DFT results

BeHgS2 (I-42d, #122), (110) facet, d_slab = 7.7 Å / r²SCAN+D3(BJ) / ionization energy 6.3 eV